First-principles data

GFN1-xTB (tight binding) gives $\mathrm{Si_{Sn}}^{0}$ in cubic Si7 Sn1 [P$\bar{4}$3m, No. 215] (calculated in a cell of 64 atoms) a calculated electronic gap between occupied and empty levels of 0.000 eV.

DFT (PBEsol) gives SnGe3 [P3m1] a calculated electronic gap between occupied and empty levels of 0.000 eV.

DFT (PBEsol) predicts that $\mathrm{Ag_{Cu}}$ in roquesite (copper indium sulfide) (sublattice concentration 1/8) has a calculated electronic gap between occupied and empty levels of 0.000 eV.

DFT-LDA predicts that trigonal Pb1 Sb4 Te7 [P$\bar{3}$m1, No. 164] has a calculated electronic gap between occupied and empty levels of 0.054 eV.